N_O in a-Ga2O3 (O site, d(Ga–O) = 1.83, 1.93, 1.95 Å in the defect-free cell, E_F = E_CBM, chemical potentials from ½N2 and ½O2) was studied in r²SCAN (remark: a learned potential made the glass; not checked against measurements, and a related check on crystals missed; one site in one model), where its formation energy in charge state +1 equals 5.96 eV and its formation energy in charge state -1 equals 3.17 eV.

subsurface interstitial H under the stepped Ir(211) surface (1.4 H atoms/nm², most stable site up to 2.15 Å deep) was studied in r²SCAN+rVV10 on rescaled rev-vdW-DF2 geometries (remark: the same calculation in rev-vdW-DF2 missed its lab check on pure metals), where its E_abs(H) vs. ½ H2(g) (exothermic if < 0) equals 0.76 eV and its relative energy vs. surface H equals 1.65 eV.

CH3NH2* → CH3* + NH2* on Ru/Si-terminated RuSi(110) with the CsCl structure was studied in optB88-vdW//rev-vdW-DF2 (remark: not checked against measurements), where its ΔE_r (each adsorbed species calculated separately) equals 0.39 eV.

Within r²SCAN+rVV10, an isolated slab with 5 metal-atom layers built from bulk ferroelectric Pca21 Hf0.5Zr0.5O2 in the (101) orientation (polar axis along c, alternating Hf and Zr planes, clean surfaces) (remark: not checked against measurements) is found to have a relative energy of the parent bulk polymorph, referenced to bulk monoclinic P21/c of 38.7 meV per cation.

the gas-phase reaction NbF4(NCO) → NbF4 + NCO was studied in a collision-limit estimate on PBE0-D3(BJ) (remark: not checked against measurements), where its upper-limit estimate of log10(k_∞ / s⁻¹) at T = 200 °C equals -22.2, its upper-limit estimate of log10(k_∞ / s⁻¹) at T = 300 °C equals -15.0 and its upper-limit estimate of log10(k_∞ / s⁻¹) at T = 400 °C equals -10.0.

Within optB88-vdW//rev-vdW-DF2, the reaction Al(CH3)2* + WOF4* → Al(CH3)2F* + WOF3* on W(110) (remark: the same calculation in rev-vdW-DF2 missed its lab check; only an estimate, as no saddle converged; the top lies below the separated reactants or products) is found to have an activation energy relative to the separately adsorbed reactants of -0.04 eV.

Within RPBE on r²SCAN+rVV10 geometries, single Ir adatom on a free-standing pristine 1T-PtSe2 monolayer (remark: the same calculation in r2SCAN+rVV10 missed its lab check; may not be converged; a lower state that displaces an atom of the sheet isn't counted) is found to have an adsorption energy at the most stable site, relative to the isolated atom (positive = bound) of 3.83 eV.

The etch step (*Ge)(*GeH)(*Si)Si(OH) + H2O(g) + H2O(g) → (*Ge)(*GeH)Si(OH)2 + *SiH + H2O(g) (H2O breaking the Si-Si back bond, with a second H2O as the proton's relay) on Si0.5Ge0.5(100) surface with OH on the Si atom and H on the Ge atom of every dimer, on alternating sides of the dimer row (reacting Si initially bonded to O (1.66 Å), Si (2.36 Å), Ge (2.40 Å) and Ge (2.47 Å), breaking the 2.36 Å bond, cell area 1.22 nm²) was studied in rev-vdW-DF2//r²SCAN+rVV10 (remark: not checked against measurements; one random arrangement of the alloy), where its pre-reaction coadsorption energy of the two molecules (negative values indicate binding) equals -1.31 eV, its relative energy of the separated products (separated reactants = 0) equals -0.48 eV, its reaction energy from separated reactants to separated products at the most favorable site found equals -0.58 eV, its adsorbed product complex energy with respect to the isolated reactants equals -0.98 eV and its energy required to desorb the volatile reaction product equals 0.50 eV.

Within transition-state theory on CCSD(T)//PBE0-D3(BJ), the gas-phase reaction WO2Cl2 + NH3 → WO2Cl(NH2) + HCl (remark: not checked against measurements; the barrier from the reactants' complex may be much higher) is found to have a common logarithm of the pseudo-unimolecular rate constant in s⁻¹ at 200 °C with the co-reactant at 100 Pa of -4.5, a common logarithm of the pseudo-unimolecular rate constant in s⁻¹ at 300 °C with the co-reactant at 100 Pa of -3.2 and a common logarithm of the pseudo-unimolecular rate constant in s⁻¹ at 400 °C with the co-reactant at 100 Pa of -2.3.

Within PW6B95-D3(BJ)//ωB97X-D3(BJ), the gas-phase reaction Si(OCH3)3(CH2CH2CH3) + SiF(OSiH3)3 → SiF(OCH3)2(CH2CH2CH3) + Si(OCH3)(OSiH3)3 (second reactant: a molecular model of a fluoride; surface modeled: silica) (remark: not checked against measurements) is found to have a heat of reaction ΔH at 298 K of -7.4 kJ/mol.

near-interface trivalent silicon (two N back bonds, one O back bond), Si4O5N2 on Si(001) (1.9 Å deep in a-Si4O5N2, measured from interface 1) was studied in HSE06 (remark: one site in one model), where its net spin polarization N↑ − N↓ in charge state 0 equals 1 μ_B, its distance from the Si atom to its nearest bonded neighbor, O, in the 0 charge state equals 1.629 Å, its q_IAO(Si), charge state 0 equals 1.22 e and its largest atomic Hirshfeld spin population, on Si, charge state 0 equals 0.62 μ_B.

Within ωB97M-V//r²SCAN+rVV10, HfCp2Me2 adsorbed on amorphous HfO2 with 6.7 OH per nm² (coverage 0.84 per nm², intact) (remark: not checked against measurements; one small patch, and a learned potential made the glass) is found to have an adsorption energy (negative if bound) of -1.31 eV.

Within ωB97M-V//r²SCAN+rVV10, the reaction SiH2(g) → SiH2* (addition to dangling bonds; one Si atom bonds to the bare site) at a bare Si atom at a step's edge on H-covered 4H-SiC(000-1) with bilayer steps, apart from the reacting sites (H* on an Si next to the site, 2.62 nm² cell) (remark: not checked against measurements; a structure isn't fully relaxed) is found to have an overall reaction energy, from the separated reactants to the product of -2.52 eV.

The recoil ejection of F from the surface of (100)-oriented TiN with 22.4 × 10¹⁴ fluorine atoms/cm² added to its bare surface (F recoil perpendicular to and away from the surface, outermost site, 1 F–Ti surface bond, cell area 0.71 nm², 0 K) was studied in PBEsol on r²SCAN geometries (remark: not checked against measurements), where its frozen-geometry removal energy E_rem of neutral F equals 5.49 eV.

Within rev-vdW-DF2, the reaction Si(CH3)3(OH)* → Si(CH3)3* + OH* on Ru(0001) (remark: this method missed its lab check) is found to have an energy barrier for the surface reaction from the adsorbed initial state of 1.08 eV and a saddle-point energy with respect to the gaseous reactant of 0.18 eV.

the perovskite compound SrTiO3 ((001) film clamped to the lattice of SrRuO3, space group Cc, pseudocubic axes a ≤ b, single domain at 0 K and fixed strain) was studied in r²SCAN+rVV10 with PBEsol's Born charges and ε∞ (remark: this method missed its lab check; functionals disagree on how polar it is; the cell is polar, so this may be a frozen ferroelectric's response; its symmetry isn't settled; omits the quantum motion that keeps real SrTiO3 non-polar), where its secant permittivity along the film normal between ±1 MV/cm equals 209, its out-of-plane induced polarization at 1 MV/cm (stiffer sense) equals 16.04 μC/cm2 and its ESD (1 MV/cm, field normal to film, stiffer sense) equals 5.47 J/cm³.

Within HSE06 on r²SCAN geometries, a Zn atom (bonded to 4 O; to 5 O without the defect; 2.11 Å from the defect) at an O vacancy holding two H (charge +2; as one H on metal and a hydroxyl; the missing O was bonded to 1 Ga and 3 Zn; nearest metals Ga at 1.8 Å, Zn at 2.1 Å, Zn at 2.3 Å, Zn at 2.8 Å and Zn at 3.3 Å) in amorphous In-Ga-Zn oxide (In:Ga:Zn = 1:3:6) (remark: such values missed their lab check; a learned potential made the glass; the structure isn't a minimum in HSE06) is found to have a ⁶⁷Zn quadrupole coupling constant (C_Q) of 27.4 MHz.

splitting of chemisorbed SiCl2I into adsorbed SiCl2 and an iodine adatom on Si-terminated TaSi2(10-12) was studied in RPBE//rev-vdW-DF2, where its energy barrier for the surface reaction from the adsorbed initial state equals 0.11 eV.

the aqueous conversion of [Mn(C3H4N2)(H2O)5]²⁺ (octahedral, sextet, ligand bound by 1 ring N, protonated at ring N) to [Mn(C3H4N2)(H2O)6]²⁺ (pentagonal bipyramidal, sextet, ligand bound by 1 ring N, protonated at ring N) (balanced by liquid water; ligand, in any protonation state: pyrazole) was studied in ωB97M-V/SMD//B3LYP-D4 with no outer waters (remark: not checked against measurements), where its standard Gibbs free energy change at 25 °C equals 23.8 kJ/mol.

Within vdW-DF2, AlCl adsorbed on bare Cu(111) (coverage 1.14 per nm², intact) (remark: the same calculation in r2SCAN+rVV10 missed its lab check) is found to have an adsorption energy (negative if bound) of -1.37 eV.

Within PBE0-D3(BJ), the gas-phase reaction Ru(EtCp)Et(CO)2 → Ru(EtCp)(CO)2 + Et is found to have a r(Ru-C), leaving ligand, reactant geometry of 2.148 Å, a cumulative Wiberg-Mayer bond order of the leaving ligand to the remaining fragment of 0.69, a relaxed force constant of the cleaved bond, before cleavage of 185 N/m, a net charge on the dissociating ligand in the undissociated reactant from Bader analysis of -0.20 e and a non-ZPE-corrected dissociation energy to fragments in their unrelaxed geometries of 265 kJ/mol.

Within rev-vdW-DF2, fluorine adatom on a clean aluminum (111) surface (coverage of 0.91 nm⁻²) (remark: the same calculation in r2SCAN+rVV10 missed its lab check) is found to have an adsorption energy (negative if bound) of -5.35 eV and an adsorption energy referenced to half a gas-phase F2 molecule of -4.17 eV.

A C atom (in C2H5S; bonded to 3 H and C) of reacted EtSH (split into C2H5S (on Mo) and H (on Mo)) on Mo(110), with half a layer of O in threefold hollows (2×1) (coverage 0.89 per nm²) was studied in PBEsol ΔSCF on r²SCAN+rVV10 geometries (remark: its lab check passed, but had no case like this; other products may be lower; the hole is probably overscreened in this small cell), where its C 1s core-level binding energy relative to E_F (calibrated against one experimental peak) equals 284.93 eV.

Within B3LYP-D4/C-PCM, the aqueous SiF3-OSi(OH)2F + H3PO4 reaction (Si–O cleavage, SiO2 cluster model) (microsolvated by 3 extra waters, 1 mol/L etchant, associative route) (remark: this method missed its lab check) is found to have a ΔG(lower → upper point) at T = 25 °C using the barrier-determining pair from ωB97M-V of 44.6 kJ/mol.

Within r²SCAN-D4//ωB97X-D3(BJ), the gas-phase reaction Si(CH3)3(N(CH3)2) + cyclo[NHSiH2NHSiH2] → Si(CH3)3(NHSiH2NHSiH2N(CH3)2) (second reactant: a molecular model of a silazane ring of two Si; surface modeled: silicon nitride) (remark: not checked against measurements; a structure keeps a stray imaginary mode) is found to have an enthalpic barrier at 298 K from infinitely separated reactants along the singlet reaction path of 40.9 kJ/mol.

Within HSE06, an adatom of Se on free-standing monolayer h-BN (remark: such sites, shapes and spins missed their lab check) is found to have a net spin magnetic moment (q = +1) of 1 μ_B, a nearest-neighbour Se–N distance in charge state +1 of 1.95 Å, a Bader charge of the Se atom in charge state +1 of 0.43 e, a net spin magnetic moment (q = 0) of 0.0 μ_B, a nearest-neighbour Se–N distance in charge state 0 of 2.04 Å and a Bader charge of the Se atom in charge state 0 of -0.17 e.

Within rev-vdW-DF2, iridium atom replacing tungsten in a free-standing 2H-WSe2 monolayer (remark: not checked against measurements) is found to have an energy to form the neutral defect, taking Ir(fcc) and W(bcc) as reference states of 3.16 eV.

gaseous Ir(allyl) (name: (allyl)iridium) was studied in ωB97M-V//ωB97X-D3(BJ), where its Ir 5d character of the orbital vacated on vertical ionization equals 82 %, its Ir 6s character of the orbital vacated on vertical ionization equals 13 % and its rms radius of the orbital vacated by ionization without geometry relaxation equals 1.3 Å.

The reaction Si-H* + TiBr4 → Si-Br* + TiHBr3 on dimerized Si(100)-(2×1) surface saturated with one H atom per dimer atom (lateral cell area: 1.18 nm²) was studied in rev-vdW-DF2//r²SCAN+rVV10 (remark: not checked against measurements), where its reaction energy from the separated reactants to the adsorbed products equals 0.56 eV, its overall energy change of reaction from isolated reactants to isolated products equals 0.96 eV and its energy cost of desorbing the volatile by-product equals 0.40 eV.

An In atom (bonded to 5 O; 3.08 Å from the defect) at an O vacancy (charge 0; the missing O was bonded to 3 Ga; nearest metals Ga at 1.5 Å, Ga at 1.6 Å, Ga at 2.3 Å, In at 3.1 Å and Ga at 3.4 Å) in amorphous In-Ga-O with In:Ga = 1:5 was studied in r²SCAN (remark: such values missed their lab check, which had only other elements; a learned potential made the glass), where its quadrupole coupling constant C_Q of ¹¹⁵In equals -192 MHz and its η_Q equals 0.76.

Within HISS, an Al monovacancy in alpha-alumina (total magnetization (μB): 1 for q = -2, 0 for q = -3) is found to have a mass-weighted lattice relaxation ΔQ between the -2 and -3 charge states of 1.61 amu^½ Å and a ΔR_max between charge states -2 and -3 of 0.19 Å.

Within GGA-PBEsol, Li and B co-doped wurtzite ZnO (16.7% and 16.7% of cation sites, respectively) (fully relaxed, single Zn32Li8B8O48 SQS, single domain) (remark: not checked against measurements) is found to have a piezoelectric modulus e33 of 1.20 C m⁻², a piezoelectric modulus e31 of -0.42 C m⁻², a piezoelectric modulus e15 of -0.31 C m⁻² and an e31,f of -0.98 C m⁻².